r2SCAN run on amorphous InGaZnO4 of low density (4.75 g/cm³), Zn atom (bonded to 4 O at 1.89 to 2.06 Å), defect-free, quenched sample 5 (remark: such values missed their lab check; a learned potential made the glass) finished: quadrupole coupling C_Q of ⁶⁷Zn = 25.6 MHz, field-gradient asymmetry η = 0.21